{"formula": "TiCo2Cu", "sg": "Fm-3m", "xc": "r2SCAN", "net magnetic moment μ [Bohr magnetons per atom]": 0.00}
{"formula": "Tl2BaO2", "sg": "R-3m", "xc": "r2SCAN+rVV10", "net magnetic moment μ [Bohr magnetons per atom]": 0.00}
{"formula": "CsCu3Co4Ge2O12", "sg": "Amm2", "xc": "r2SCAN+U", "net magnetic moment μ [Bohr magnetons per atom]": 0.00}
{"formula": "Zn4Ta2O9", "sg": "C2/c", "xc": "r2SCAN", "net magnetic moment μ [Bohr magnetons per atom]": 0.00}
{"formula": "Ca3AlP3", "sg": "Pnma", "xc": "r2SCAN", "net magnetic moment μ [Bohr magnetons per atom]": 0.00}
{"formula": "Mg2GeO4 (magnesium orthogermanate)", "sg": "P4122", "xc": "r2SCAN", "net magnetic moment μ [Bohr magnetons per atom]": 0.00}
{"formula": "Te3S2O15", "sg": "C2/c", "xc": "r2SCAN+D4", "net magnetic moment μ [Bohr magnetons per atom]": 0.00}
{"formula": "NdAsSe", "sg": "P21/m", "xc": "r2SCAN+rVV10", "remark": "4f moments left out", "net magnetic moment μ [Bohr magnetons per atom]": 0.00}
{"formula": "AgMnF6", "sg": "P-1", "xc": "r2SCAN+U", "net magnetic moment μ [Bohr magnetons per atom]": 0.25}
{"formula": "Ge (germanium)", "sg": "Cmmm", "xc": "r2SCAN+rVV10", "net magnetic moment μ [Bohr magnetons per atom]": 0.00}
{"formula": "TbCuS2", "sg": "P21/c", "xc": "r2SCAN+rVV10", "remark": "4f moments left out", "net magnetic moment μ [Bohr magnetons per atom]": 0.00}
{"formula": "Y2Ni2O7", "sg": "Fd-3m", "xc": "B3LYP", "net magnetic moment μ [Bohr magnetons per atom]": 0.00}
{"formula": "Y2Ir7", "sg": "P63/mmc", "xc": "r2SCAN", "net magnetic moment μ [Bohr magnetons per atom]": 0.00}
{"formula": "double perovskite strontium yttrium niobate", "xc": "PBEsol", "net magnetic moment μ [Bohr magnetons per atom]": 0.00}
{"formula": "Y3InAs2Te2", "sg": "R-3m", "xc": "r2SCAN", "net magnetic moment μ [Bohr magnetons per atom]": 0.00}
{"formula": "La2O3", "sg": "P63mc", "xc": "r2SCAN", "net magnetic moment μ [Bohr magnetons per atom]": 0.00}
{"formula": "NaCo4Al2As2", "sg": "P4/mmm", "xc": "r2SCAN", "remark": "the magnetic order is undecided", "net magnetic moment μ [Bohr magnetons per atom]": 0.00}
{"formula": "V2Ni7", "sg": "C2/m", "xc": "r2SCAN", "net magnetic moment μ [Bohr magnetons per atom]": 0.00}
{"formula": "Pt4Si7", "sg": "P-43m", "xc": "r2SCAN", "net magnetic moment μ [Bohr magnetons per atom]": 0.00}
{"formula": "InS2", "sg": "C2/m", "xc": "optB86b-vdW", "net magnetic moment μ [Bohr magnetons per atom]": 0.00}
{"formula": "Na2LaNiGa2Al19O35", "sg": "P-1", "xc": "r2SCAN", "net magnetic moment μ [Bohr magnetons per atom]": 0.00}
{"formula": "TlAg3F6", "sg": "P21/c", "xc": "r2SCAN+rVV10", "net magnetic moment μ [Bohr magnetons per atom]": 0.00}
{"formula": "ZnAlAsS", "sg": "R3m", "xc": "r2SCAN", "net magnetic moment μ [Bohr magnetons per atom]": 0.00}
{"formula": "CsGe6Nb24Te24", "sg": "P2/m", "xc": "r2SCAN+rVV10", "net magnetic moment μ [Bohr magnetons per atom]": 0.00}